Calculations on the C primary knock-on atom (PKA) in carbon (Fd-3m) (bonded to 4 C, 184-atom cell at 0 K, kicked along [0.69 1 -0.38], 54° from pointing at a bonded neighbour, on a line that passes 0.8 Å from the C atom 4.3 Å ahead, one trajectory after a recoil of 46.9 eV) with r²SCAN molecular dynamics yield a recoil atom kinetic energy after 2.46 fs of 39.89 eV, a recoil atom kinetic energy after 3.31 fs of 36.45 eV, a recoil atom kinetic energy after 5.11 fs of 30.08 eV, a recoil atom kinetic energy after 7.08 fs of 22.31 eV, a recoil atom kinetic energy after 10.61 fs of 10.84 eV and a recoil atom kinetic energy after 16.54 fs of 5.19 eV.
Calculations on the reaction Rh(CH2CCH2)(CO)2* → Rh(CO)2* + CH2CCH2* on Si-terminated MnP-type RhSi(011) (axes b < a < c) with optB88-vdW//rev-vdW-DF2 (remark: this method puts whole depositions too far uphill) yield a ΔE_r (each adsorbed species calculated separately) of -0.02 eV.
With r²SCAN + Kubo-Greenwood on PBEsol geometries, we obtain for amorphous Rh20Si80 (melt-quenched, atoms at rest) (remark: this method missed its lab check on glasses; such Si-rich glasses come out far too low; a learned potential made the glass) a ρ_0 of 299 μΩ cm.
With r2SCAN, we obtain for monoclinic HfO2, space group P21/c, doped with aluminum (6.25% of cation sites) and containing 1.56% compensating oxygen vacancies (clamped to the polar phase's (111) plane at 0% biaxial strain, in its own lowest orientation, one quasi-random Hf30Al2O63 cell) (remark: not checked against measurements; the monoclinic phase is strongly distorted) a smallest of the three pseudocubic lattice parameters of 5.035 Å, an intermediate pseudocubic lattice constant of 5.157 Å and a longest pseudocubic axis of 5.398 Å.
Calculations on intermediate 1 in the scission of the In-Sb bond of InSb (cluster model InCl2(H2O)-SbH2) by HCl in an aqueous medium (3 further explicit waters, etchant at 1 mol/L, its parts already together, a path on which the metal first binds the new group; at this point: with the bond whole and a new group other than water on the metal) with B3LYP-D4/C-PCM yield an In(central)–Sb(leaving) bond length of 2.790 Å.
With CCSD(T)//ωB97X-D3(BJ), we obtain for the gas-phase dissociative ionization e⁻ + GeH2(PH3) → GeH2⁺ (as loosely held pieces) + PH3 + 2 e⁻ (remark: not checked against measurements) a 0 K thermochemical limit for the reaction of 9.68 eV.
With PBE0-D3(BJ)//ωB97X-D3(BJ), we obtain for the removal of NO from gaseous Fe(CO)(NO) to leave Fe(CO) (remark: not checked against measurements; the double hybrid and the other functionals disagree; a ground state's spin is unsure) a D_0 of 2.31 eV.
With transition-state theory on HSE06-D3(BJ)//r²SCAN+rVV10, we obtain for the reaction O-H* + HfCl4 → O-HfCl3* + HCl on OH-terminated amorphous SiO2 (4.1 OH nm⁻²) (1.45 nm² cell, gas at 10 Pa) (remark: not checked against measurements; one patch of a glass that a learned potential made; the slab has a lower form) an activation energy from the local Arrhenius slope for gaseous product desorption at 250 °C of 0.35 eV and a decadic logarithm of the rate constant for release of the gaseous product from the surface in s⁻¹ at 250 °C of 12.2.
Calculations on F_O in amorphous In-Ga-Zn-O (In:Ga:Zn = 2:3:1) (at an O site originally bonded to Ga at 1.91 Å, Zn at 1.95 Å, Zn at 1.98 Å, In at 2.20 Å, Fermi level at the conduction band minimum, against ½F2 and ½O2) with r2SCAN (remark: a learned potential made the glass; not checked against measurements; one site in one model; the ion has left its site, so it's more like an interstitial near a neutral vacancy) yield an E_form, charge state -1 of 0.75 eV.
Calculations on the complex formed by a silicon vacancy defect and the hydrogen interstitial in 4H-silicon carbide (4H polytype, charge 0, spin 3/2, on the hexagonal site of Si, about C3v symmetry, nucleus: C with 1 H at 1.11 Å and 3 Si at 1.87 Å, 3.34 Å from the atom with the most spin) with r²SCAN on HSE06 geometries (remark: a state with opposed spins is lower; not HSE06's ground state) yield a Voronoi atomic spin population ρ of 0.045 electrons.
With rev-vdW-DF2, we obtain for tungsten diiodide (Cmce) a maximum phonon frequency without LO-TO splitting of 232 1/cm, a ZPE of 0.022 eV atom⁻¹ and a S_vib at 298 K per mole of formula units of 131.4 J/(mol K).
With PBEsol, we obtain for tetragonal (P42/nmc) HfO2 with Dy on 18.8% of the cation sites and compensating vacancies on 4.69% of the O sites (stress-free, one quasi-random Hf26Dy6O61 cell) (remark: the same calculation in r2SCAN+rVV10 missed its lab check; the tetragonal cell is distorted, and is tetragonal only on average; nearer to cubic than to tetragonal) a mean strain-clamped static permittivity, electronic plus ionic of 30.6, a lowest principal static dielectric constant at constant strain of 26.6, an intermediate principal static κ at fixed strain of 27.9 and a maximum principal static dielectric constant, strain-clamped of 37.4.